First-principles data

Compound; Symmetry; Functional; Result
tetragonal intermetallic La2AgAu3Sn4; P-4m2; r2SCAN meta-GGA; "average Bader charge of La 1.60 e; average Bader charge of Ag -0.41 e; average Bader charge of Au -1.14 e; average Bader charge of Sn 0.15 e"
hexagonal Zr5Ga3O (zirconium gallium oxide); P63/mcm; r2SCAN meta-GGA; "average Bader charge of Zr 1.29 e; average Bader charge of Ga -1.67 e; average Bader charge of O -1.46 e"